Simulation summary

Task: estimate the SevenNet-0 (machine-learned potential) result for the Al2 In2 O1 S5(100) surface (C2) (4.5 Å thick).
Answer: specific surface energy 0.4 J m-2

Task: estimate the DFT (PBE) result for the (001) face of zirconium boride ZrB$_{12}$ (Fm$\bar{3}$m) (11.1 Å thick) (remark: doubtful: it includes the strain energy of another functional's geometry).
Answer: specific surface energy 3.8 J m-2

Q: What does SevenNet-l3i5 (machine-learned potential) give for the tetragonal MgH$_{2}$(100) surface (6.7 Å thick)?
A: The specific surface energy is 0.5 J m-2.

Task: estimate the DFT (PBE) result for the (010) surface of Sc2GaN3 (Immm) (9.0 Å film).
Answer: specific surface energy 0.9 J m-2